When a nearest-neighbor Y_Zr–F_O pair in HfO₄Zr (Pc) (polar orthorhombic phase, Hf and Zr in alternate (001) planes, charge -1, spin 1/2, on the O site with 1 Hf and 2 Zr at a mean 2.11 Å, about C1 symmetry, nucleus: Zr with 7 O at 2.07 to 2.22 Å, 3.33 Å from the atom with the most spin) is calculated with PBEsol on HSE06 geometries (remark: not checked against measurements; this charge is never the stable one; the sign means little, as η is near 1), the CQ(⁹¹Zr) is 13.8 MHz.
When randomly distributed W_Ti substitutional defects in Si₂Ti (Fddd) (19% of Ti sites, equivalent to 6.2 per 100 total lattice sites) is calculated with r2SCAN on PBEsol geometries, the approximate Ti share of the projected DOS at the Fermi level is 67 %, the approximate Si share of the projected DOS at the Fermi level is 17 % and the approximate W share of the projected DOS at the Fermi level is 16 %.
We ran DFT-r2SCAN on a nearest-neighbor Va_O–Sb_Sn pair in cassiterite (O₂Sn) (minimum-energy configuration at every charge state) (remark: the pair may not be bound; not checked against measurements) and found that its lowest principal value of the elastic dipole tensor for q = +3, EF = E_VBM (positive = expansive) is -6.1 eV, its middle principal elastic dipole moment at charge +3, Fermi level at VBM (sign convention: positive expands the crystal) is 4.7 eV and its maximum eigenvalue of the elastic dipole tensor Pij for q = +3 and EF = E_VBM (positive = expansive) is 6.1 eV.
When the aqueous conversion of [Bi(C2H7NO)(OH)(H2O)3]²⁺ (pentagonal pyramidal, singlet, ligand bound by 1 alcohol OH and 1 amine N, protonated at coordinated alcohol O) to [Bi(C2H6NO)(H2O)5]²⁺ (pentagonal bipyramidal, singlet, ligand bound by 1 alcohol O and 1 amine N) (balanced by liquid water; ligand, in any protonation state: ethanolamine) is calculated with r2SCAN-D4/SMD//B3LYP-D4 with no outer waters (remark: not checked against measurements), the standard Gibbs energy change at 25 °C is 6.1 kJ mol⁻¹.